Simulation summary

Q: What does HSE06 ΔSCF on r2SCAN+rVV10 geometries give for a C atom (in C12H33N4Ti; bonded to 2 H, N and C; C-N 1.46 Å, C-C 1.53 Å; one of 3 alike) of reacted Ti(NEtMe)4 (turned into C12H33N4Ti (with H from the slab, on O)) on α-cristobalite SiO2(101) with 4.9 single silanols per nm² (coverage 0.61 per nm²) (remark: not checked against measurements; other products may be lower)?
A: The core-level C 1s binding-energy shift (relative to C bonded to 2 H, N and C in gaseous Ti(NEtMe)4) is 0.02 eV.